First-principles data

## MgCd3TeSe3 (space group Cm, #8)
DFT (PBEsol) results
lattice constant a: 16.08 Å
lattice constant b: 4.366 Å
lattice constant c: 7.534 Å
density: 5.161 g/cm³
mean distance to the nearest neighbour: 2.637 Å
β of the conventional cell: 117.9 °

## Hf3Sn (space group Pm-3m, #221)
r2SCAN meta-GGA results
formation energy: -0.3 eV/atom

## Cu2Ni3Sn2 (space group Cm, #8)
DFT-LDA results
density of states within about 0.2 eV of the Fermi level: 0.645 states/eV per atom

## BeMg3SeTe3 (space group Amm2, #38)
MACE-MPA-0+D3(BJ) (machine-learned potential) results
formation energy: -0.8 eV/atom

## RbCl3 (space group R-3m, #166)
r2SCAN meta-GGA results
lowest optical phonon at the zone centre (negative if imaginary): 50.54 cm⁻¹

## Na2TlNbO4 (space group I-42m)
HSE06 hybrid DFT results
calculated band gap: 4.6 eV

## Fe5Tl (space group P4/mmm)
optPBE-vdW results
volume: 14 Å³/atom

## SnGeCSi5 (space group P222, #16), uniaxially strained by -3% along [001]
r2SCAN meta-GGA results
longest distance from Si to its first shell of neighbours: 2.365 Å
mean transverse strain: 0.903 %